{"formula": "Ge₃Sn", "sg": "P-4m2", "case": "biaxial ε∥ = +1%, (100) plane", "xc": "DFT (LDA)", "density of states within about 0.2 eV of the Fermi level [states/eV per atom]": 0.061, "energy relative to the unstrained cell [meV/atom]": 1.840, "mean in-plane stress, positive in tension [GPa]": 1.242}
{"formula": "Sn₄S₂SeTe", "sg": "Pm", "xc": "rev-vdW-DF2", "formation energy [eV/atom]": -0.5}
{"formula": "MoSSe", "sg": "P6₃mc", "xc": "GFN1-xTB (tight binding)", "remark": "doubtful: it relaxed to a cell whose proportions differ from the given one's by over 8%", "elastic constant C33 [GPa]": 81.09, "elastic constant C44 [GPa]": 5.90, "Poisson's ratio (Hill average)": 0.302}
{"formula": "W₂SeTe₃", "case": "ultrathin sheet", "xc": "DFT-PBEsol", "remark": "doubtful: the gap is so narrow that the bands may be crossed or inverted", "theoretical band gap [eV]": 0.0}
{"formula": "Pt₄GeSi₃", "sg": "Pm", "case": "biaxial ε∥ = -1.2%, (100) plane", "xc": "DFT-PBE", "longest distance from Pt to its first shell of neighbours [Å]": 3.086, "strain normal to the (100) plane [%]": 1.368}
{"formula": "Co₂ZrSnH₆", "sg": "Amm2", "case": "biaxial ε∥ = +1.6%, (001) plane", "xc": "DFT-PBEsol", "magnetic moment [μB/atom]": 0.0}
{"formula": "NbS₂", "sg": "Pa-3", "case": "8 GPa", "xc": "PBE+D3(BJ)", "volume [Å³/atom]": 17}
{"formula": "half-Heusler LuNiBi", "sg": "F-43m", "xc": "DFT-PBE", "remark": "doubtful", "longitudinal speed of sound in a polycrystal [km/s]": 3.619, "transverse speed of sound in a polycrystal [km/s]": 2.047, "elastic Debye temperature [K]": 241.0}
{"formula": "Ta2O5", "sg": "Pmmn", "xc": "DFT-PBEsol", "hole mass (harmonic mean over directions) [m_e]": 2.165}
{"formula": "Si₃C₂Ge", "sg": "P3m1", "case": "6 GPa", "xc": "DFT-PBE", "density of states within about 0.4 eV of the Fermi level [states/eV per atom]": 0.183}
{"formula": "BaSrZr₂O₆", "sg": "Amm2", "xc": "LAK", "theoretical smallest direct gap [eV]": 4.255}
{"formula": "4H-ZnS", "sg": "P63mc", "case": "-0.75% biaxial strain in the (0001) plane", "xc": "WC", "theoretical smallest direct gap [eV]": 2.093, "lab value": "unstrained ZnS (4H, P63mc): band gap 3.85 eV"}
{"formula": "Zr₄Al₃C₆", "sg": "P6₃/mmc", "case": "sheared by +2.4% between the [0001] and [11-20] axes", "xc": "DFT-PBEsol", "density of states within about 0.4 eV of the Fermi level [states/eV per atom]": 0.097, "energy relative to the unstrained cell [meV/atom]": 3.874, "shear stress [GPa]": 4.268}
{"formula": "PbCdSSe", "sg": "R3m", "xc": "vdW-DF-C09", "electron effective mass [m_e]": 0.21}
{"formula": "Bi2RuFeO6", "sg": "R3", "case": "-1% biaxial strain in the (0001) plane", "xc": "DFT-PBEsol", "remark": "doubtful", "density of states within about 0.2 eV of the Fermi level [states/eV per atom]": 0.676, "spin polarisation near the Fermi level [%]": 24.41}
{"formula": "Cd₂HgS₃", "sg": "Imm2", "case": "biaxial ε∥ = -2.25%, (001) plane", "xc": "MACE-MPA-0+D3(BJ) (machine-learned potential)", "remark": "without LO-TO splitting", "highest zone-center phonon [cm-1]": 282}
{"formula": "In₂AlP₂As", "sg": "P3m1", "xc": "DFT-HSE06", "theoretical smallest direct gap [eV]": 1.389}
{"formula": "GaFe3O6", "sg": "R3", "xc": "r2SCAN+rVV10", "magnetic moment [μB/atom]": 0.5}
{"formula": "LuSi₂NbO₈", "sg": "I-4m2", "case": "biaxial ε∥ = +1.5%, (001) plane", "xc": "HSE06@PBE", "theoretical smallest direct gap [eV]": 5.053}
{"formula": "GeSi7", "sg": "Pmm2", "xc": "DFT (LDA)", "volume [Å³/atom]": 20}
{"formula": "Cd₅S₂Se₂Te", "sg": "I-4m2", "xc": "Stillinger-Weber (force field)", "bulk modulus [GPa]": 53}
{"formula": "hcp Ti", "case": "biaxial ε∥ = -1.6%, (0001) plane", "xc": "DFT-r2SCAN", "density of states within about 0.2 eV of the Fermi level [states/eV per atom]": 0.888, "mean Fermi velocity [10⁵ m/s]": 3.119, "energy relative to the unstrained cell [meV/atom]": 6.444, "mean in-plane stress, positive in tension [GPa]": -3.718}
{"formula": "Sc3In2N5", "sg": "R-3m", "case": "at 8 GPa", "xc": "DFT-PBEsol", "hole mass (harmonic mean over directions) [m_e]": 0.392}
{"formula": "Pb₃SSeTe", "sg": "Imm2", "xc": "revPBE", "volume [Å³/atom]": 32}